According to hybrid DFT (HSE06), manganese tantalum oxide (MnTa2O6) (P42/mnm) (remark: with a line 88% as strong at 279 cm⁻¹) has a position of the strongest IR peak (HSE06) of 207 cm-1.

At the hybrid DFT (HSE06) level, Cu2NiTeO6 (Ibca) shows a position of the strongest IR peak (HSE06) of 488 cm-1, a HSE06 IIR of the most intense line of 633 km/mol per formula unit, a total IR intensity per unit volume (HSE06) of 53.78 km/mol per Å³, a relative contribution of the most intense peak to the total infrared intensity at the HSE06 level of 11 % and a highest Γ-point phonon frequency without LO–TO splitting (HSE06) of 772 cm-1.